Calculated properties

Task: estimate the r²SCAN+rVV10 result for the reaction Ga-O + CH3OH → Ga-OCH3 + H-O of one molecule with one Ga-O bond in amorphous phase of InGaZnO$_4$ (single 1.84 Å bond picked for low TS energy, attacked Ga 4-fold coordinated by O, leaving O 3-fold coordinated by Ga with its other bonds at 114° and 152° to this one) (remark: barely checked against measurements; a learned potential made the glass; other bonds change too; probably about 0.2 eV too low, to judge by coupled cluster on molecules; the search is unsure in glasses with a metal; the attacked bond doesn't fully break; a higher saddle may lie on the way).
Answer: transition state energy E$_{TS}$ (referenced to the free gas and pristine glass) 0.82 eV

Task: estimate the PBEsol on HSE06 geometries result for a $\mathrm{S_{C}}$ center in diamond (C) (charge +1, spin 1/2, about C3v symmetry, nucleus: C with 4 C at 1.54 to 1.56 Å, 2.83 Å from the atom with the most spin, mean of 3 alike).
Answer: ¹³C Fermi contact term a 14.5 MHz, ¹³C anisotropic hyperfine parameter b (A∥ = a + 2b) 0.79 MHz and net spin within the atom's Voronoi cell 0.006 electrons

Task: estimate the r²SCAN+rVV10 result for the reaction Zn-O + CH3OH → Zn-OCH3 + H-O of one molecule with one Zn-O bond in amorphous phase of Zn$_2$SiO$_4$ (one 2.01-Å bond chosen as typical, the Zn under attack bonded to 4 O, the departing O to 1 Si and 3 Zn at 95°, 123° and 135° to that bond, before the molecule approaches) (remark: a learned potential made the glass).
Answer: partial charge of the attacked zinc from Bader analysis 1.34 e and Bader charge q(O) of the leaving atom -1.48 e

Q: What does r²SCAN+rVV10 give for a surface W atom (bonded to 10 W, and to C of the adsorbate; level with the adsorbate-free surface's top heavy atom) beside the adsorbed product of the step GaMe3 → GaMe2* + Me* on adsorbate-free W (110) facet (θ = 0.88 nm⁻²) (remark: the product may have lower forms)?
A: The shortest W–W bond length is 2.68 Å, the max. W-W bond distance is 3.16 Å and the W–C(ads) bond length is 2.27 Å.

Task: estimate the rev-vdW-DF2//r²SCAN+rVV10 result for the reaction GeH3CH3(g) → GeH2CH3* + H* (dissociative adsorption) at the two atoms of one dimer (bare Ge and bare Ge) on otherwise H-covered Ge(001)-2×1 (2.56 nm² cell) (remark: r2SCAN+rVV10 missed its lab check on barriers).
Answer: E$_a$ from the adsorbed state 0.68 eV, energy of the transition state above the separated reactants 0.21 eV, reverse activation barrier E$_a$(rev) 1.71 eV and overall barrier height, largest energy difference between any state and a later, higher one 0.68 eV

Task: estimate the r2SCAN result for an O atom (neighbours Ga at 1.84 Å (which has 4 O), Zn at 1.92 Å (4 O), Zn at 2.04 Å (4 O), Zn at 2.39 Å (4 O); 2.91 Å from the defect) at an O vacancy holding one H (charge -1; as H on metal; the missing O was bonded to 1 In, 1 Ga and 1 Zn; nearest metals Ga at 1.5 Å, Zn at 1.9 Å, In at 2.0 Å, Zn at 3.4 Å and Zn at 3.7 Å) in amorphous multicomponent oxide with In, Ga and Zn cations in a mole ratio of 2:1:2 (remark: not checked against measurements; a learned potential made the glass; it may ionize in a larger cell; metals trap two of the electrons, and in HSE06 such forms are almost never as stable as charge +1; without the cell's charged background, about 0.2 eV higher per unit of positive charge; with the core hole its sign may differ).
Answer: initial-state chemical shift of the O 1s binding energy from its mean in the defect-free film 0.37 eV and initial-state oxygen 1s core-electron binding energy minus that of the same atom without the defect 0.52 eV

Q: What does PBEsol give for a single Au adatom at a close-packed step on vicinal Al(100) (remark: the same calculation in r2SCAN+rVV10 missed its lab check on barriers)?
A: The activation energy for adatom hopping on the upper terrace is 0.884 eV, the E$_a$ for hopping along the step foot is 0.548 eV, the barrier for adatom descent by rolling over the step edge, from the upper-edge site is 0.918 eV, the Ehrlich–Schwöbel barrier via hopping (saddle-point energy at the step minus that on the terrace) is 0.061 eV, the push-out barrier for step descent, from the upper edge is 0.514 eV and the saddle-point energy for step descent by exchange relative to the terrace-diffusion saddle point is -0.343 eV.

Task: estimate the PBEsol result for intergranular diffusion of H along the Σ9 (221)[1-10] symmetric tilt boundary in bcc Mo (remark: the same calculation in r2SCAN missed its lab check).
Answer: segregation energy from the energetically most favorable site in bulk molybdenum (negative if exothermic) -0.92 eV